monoclinic Mo2WSTe3Se2 (Cm, no. 8) by RS-DDH => calculated smallest direct gap 1.715 eV
Tl2PbCl6 (P-3m1) by HISS+SOC => calculated smallest direct gap 3.381 eV, elastic constant C11 22.68 GPa, elastic constant C12 7.99 GPa, elastic constant C13 -0.49 GPa, elastic constant C33 3.04 GPa, elastic constant C44 -0.24 GPa
tetragonal InKCl4 (I-4, no. 82) by GGA-PBEsol => calculated smallest direct gap 3.622 eV
rhombohedral BiNa2KBr6 (R3, no. 146), +1.6% (0001) biaxial strain by HSE06 hybrid DFT => calculated smallest direct gap 4.523 eV, energy relative to the unstrained cell 1.288 meV/atom, mean in-plane stress, positive in tension 0.367 GPa
orthorhombic Tl2O2ClI (Pmm2, no. 25), +3.6% equibiaxial strain in (001), other strain components zero by HLE17 (remark: doubtful: the gap is so narrow that the bands may be crossed or inverted) => calculated smallest direct gap 0.326 eV
pyrite-type GeN2 by HSE12s => calculated smallest direct gap 4.609 eV
monoclinic strontium dialuminate (SrAl4O7) (C2/c, no. 15) by DD-r2SCANH => calculated smallest direct gap 7.747 eV [expt.: SrAl4O7 (C2/c): optical gap 5.11 eV (powder, doped with 15% Dy3+, combustion synthesis, UV absorption)]
rocksalt sodium bromide (Fm-3m, no. 225), at a pressure of 6 GPa by GW (G0W0@PBEsol) => calculated smallest direct gap 7.305 eV [expt.: NaBr (NaCl structure, Fm-3m) at ambient pressure: band gap 7.5 eV]
monoclinic InScK2O4 (P2/m, no. 10), same cell size and shape as K2TlInO4 by r2SCAN meta-GGA => calculated smallest direct gap 3.223 eV
Sc3AlN4 (Pm-3m), at 8 GPa by TASK (remark: doubtful: the differences between the cells may be largely numerical noise or rounding) => calculated smallest direct gap 1.167 eV
tetragonal Ga5AsSb4 (I-4m2, no. 119) by TASK => calculated smallest direct gap 0.684 eV [expt.: GaAs0.2Sb0.8 (alloy, F-43m): band gap 0.68 eV (polycrystal, 300 K, optical)]
hexagonal lanthanum fluorosulfide (LaSF) (P-6m2, no. 187) by HSE06 hybrid DFT => calculated smallest direct gap 2.502 eV [expt.: LaSF (tetragonal, PbFCl type, P4/nmm): optical gap 3.0 eV (diffuse reflectance)]